First-principles data

When cubic Al1 Ni2 Zn1 (Fm-3m) (gap: HSE06, wavelength: 292, period: 80, width: 24, height: 120) is calculated with r2SCAN, with independent particles, the film's refractive index n at 292 nm is 2.92 and the film's extinction coefficient k at 292 nm is 2.56.